| Crystal | Case | Functional | Remark | Difference in gas-referenced transition-state energy between the covered and clean surfaces (covered − clean) [eV] |
|---|---|---|---|---|
| elementary step HCHO* → HCO* + H* on the Ru(0001) surface precovered by 3.1 Me-amd nm⁻² | 1.59 nm² cell, Me-amd: N,N'-dimethylacetamidinate | optB88-vdW//rev-vdW-DF2 | the same calculation in rev-vdW-DF2 missed its lab check on clean surfaces' barriers; the clean surface's cell may differ in width | 0.11 |
| dissociation of adsorbed SiH4 into adsorbed SiH3 and H on I-precovered Mo(110) (6.2 I atoms per nm²) | 1.12 nm² cell | r²SCAN+rVV10//rev-vdW-DF2 | the same calculation in rev-vdW-DF2 missed its lab check on clean surfaces' barriers; the saddle is mainly another motion than the bond's breaking; the clean surface's value is doubtful; it binds differently on the clean surface | 2.63 |
| Ni(CH2CHCH2)2* dissociation to Ni(CH2CHCH2)(CH2CHCH)* and H* on the Ni/Si-terminated NiSi(111) surface at a preadsorbed Cl coverage of 5.2 nm⁻² | 1.16 nm² cell | rev-vdW-DF2 | this method missed its lab check on clean surfaces' barriers; the barrier may be too high, as the path starts above the reactants' lowest state; the layer rearranges into a higher form than its reference, and a lower one may exist; the search may have missed a lower arrangement of the layer; it binds differently on the clean surface | 1.53 |